First-principles data

crystal & symmetry & theory & magnetization M [μB per atom] \\
\hline
MgTi$_{2}$O$_{4}$ & Imm2 & r2SCAN+U & 0.00 \\